First-principles data

| formula | space group | case | theory | remark | ΔE_sub [eV] |
|---|---|---|---|---|---|
| orthorhombic copper cadmium germanium sulfide | - | mercury incorporated on the cadmium sublattice, substituted fraction x = 1/4 | MACE-MPA-0+D3(BJ) (machine-learned potential) | - | 0.88 |
| SnGeSe4 | - | bismuth incorporated on the tin sublattice in a sheet, substituted fraction x = 1/4 | revTPSS | doubtful: it includes the strain energy of another functional's geometry | 0.91 |
| CaTi2O4-type magnesium aluminate | - | germanium incorporated on the magnesium sublattice, substituted fraction x = 1/6 | r2SCAN | - | 5.73 |
| Sc2Co3Si | P63/mmc | In substituting for Si, 1 in 6 | PBEsol | - | 2.48 |
| orthorhombic CaYCuSTe2 | Cmcm, #63 | sodium incorporated on the calcium sublattice, substituted fraction x = 1/6 | PBEsol | - | 1.95 |
| thortveitite-type indium germanate | - | copper incorporated on the germanium sublattice, substituted fraction x = 1/6 | MS-B86bl | doubtful: it includes the strain energy of another functional's geometry | 6.24 |
| triclinic bismuth tantalate | - | lutetium incorporated on the bismuth sublattice (site 2 of 2), substituted fraction x = 1/4 | HSE06 | - | -6.31 |
| tetragonal CaMg2Au2 | I4/mmm, #139 | hafnium incorporated on the calcium sublattice, substituted fraction x = 1/5 | HSE06 | - | 1.78 |
| Mg2Ag2In | P4/mbm | Zn substituting for In, 1 in 6 | r2SCAN+D3(BJ)-ATM | doubtful | 0.53 |
| rhombohedral RhCo3Sb12 | R-3, #148 | bismuth incorporated on the antimony sublattice (next to 1 Co, 1 Rh and 2 Sb), substituted fraction x = 1/24 | PBEsol | - | 0.42 |
| tetragonal AgCuHgSiSe4 | I-4, #82 | cadmium incorporated on the mercury sublattice, substituted fraction x = 1/4 | vdW-DF2 | doubtful: it includes the strain energy of another functional's geometry | -1.21 |
| Y2PdIn8 | P4/mmm | Ag substituting for In (site 1 of 3), 1 in 24 | PET-OMat-S (machine-learned potential) | - | 0.08 |
| hexagonal BaZnGa | P63/mmc, #194 | calcium incorporated on the barium sublattice, substituted fraction x = 1/8 | HSE06 | - | 0.14 |
| Rb4KNaSb2 | P-6m2 | As substituting for Sb (next to 3 K and 8 Rb), 1 in 8 | HSE06 | - | 0.37 |
| tetragonal Ba2MgAu3Zn4 | P-4m2, #115 | silver incorporated on the magnesium sublattice, substituted fraction x = 1/4 | PBEsol | - | 0.08 |
| monoclinic Cd4ZnSTe4 | Cm, #8 | bismuth incorporated on the tellurium sublattice (site 2 of 4), substituted fraction x = 1/12 | PET-MAD-S 1.6+D3(BJ) (machine-learned potential) | - | 1.70 |
| BaLa2Se3 | P-3m1 | S substituting for Se (next to 3 Ba and 3 La), 1 in 12 | r2SCAN | - | -0.20 |
| cubic MnCo2Ge | Fm-3m, #225 | nickel incorporated on the germanium sublattice, substituted fraction x = 1/8 | MACE-MPA-0 (machine-learned potential) | - | 1.52 |
| tetragonal TiNbGa6 | P4/mmm, #123 | silicon incorporated on the gallium sublattice (next to 8 Ga and 4 Nb), substituted fraction x = 1/24 | PET-MAD-S 1.6 (machine-learned potential) | - | 0.01 |
| rhombohedral Sc3Pd4Ag | R-3m, #166 | copper incorporated on the palladium sublattice (next to 3 Ag, 6 Pd and 5 Sc), substituted fraction x = 1/16 | HSE06 | - | 1.43 |
| Ti4MoC4N | R-3m | O substituting for N, 1 in 4 | r2SCAN+D3(BJ)-ATM | - | -1.75 |
| trigonal ScMn3Ni8 | P3m1, #156 | cobalt incorporated on the nickel sublattice (site 1 of 4), substituted fraction x = 1/24 | r2SCAN | - | 0.00 |
| monoclinic V5Al3 | C2/m, #12 | niobium incorporated on the vanadium sublattice (next to 4 Al and 8 V), substituted fraction x = 1/20 | HSE06 | - | 0.20 |
| Cr3Ir | Pm-3n | Li substituting for Ir, 1 in 8 | MACE-MPA-0 (machine-learned potential) | - | 2.48 |
| Zr2W2C3 | R-3m | Fe substituting for W, 1 in 8 | PET-OMat-S (machine-learned potential) | - | 0.60 |
| Ga3Al3PAs5 | P1 | S substituting for As (site 2 of 5), 1 in 10 | MS1 | doubtful: it includes the strain energy of another functional's geometry | 0.43 |
| Hf2Zr2NbS10 | P3m1 | P substituting for S (site 4 of 10), 1 in 30 | PET-OMat-S (machine-learned potential) | doubtful: it includes the strain energy of another functional's geometry | 2.50 |
| cubic Hf4Co7Ge6 | Im-3m, #229 | niobium incorporated on the cobalt sublattice (6-fold site), substituted fraction x = 1/14 | r2SCAN | - | 0.34 |
| hexagonal delafossite YCuO2 | - | nickel incorporated on the copper sublattice, substituted fraction x = 1/8 | vdW-DF-cx | doubtful: it includes the strain energy of another functional's geometry | 0.82 |
| rhombohedral AgAl | R-3m, #166 | tin incorporated on the aluminum sublattice (next to 3 Ag and 9 Al), substituted fraction x = 1/16 | SevenNet-0 (machine-learned potential) | - | 0.51 |
| La4RhGa3 | Pmm2 | Zr substituting for La (next to 7 Ga), 1 in 16 | HSE06 | - | 0.77 |
| HfTa4C5 | I4/m | B substituting for C (next to 2 Hf and 4 Ta), 1 in 15 | r2SCAN | - | 0.40 |